Calculated properties

1. monoclinic Zr5O2 in C2/c, No. 15: r²SCAN interband ε2 (3 eV) 15, interband ε2 (5 eV) 8.5